First-principles data

baddeleyite-type hafnium oxide, Si-on-Hf substitution paired with a W-on-Hf substitution (SiHf–WHf), M_tot = 1 μ_B at q = +3, M_tot = 0 μ_B at q = +2 / HISS (remark: the same atoms are lower as another defect; the host also self-traps holes; such barriers missed their lab check, and real ones can be far lower) / classical barrier to hole trapping by the defect in charge state +2, from configuration-coordinate curves: 0.11 eV / Marcus barrier height for hole trapping at the defect with charge +2: 0.11 eV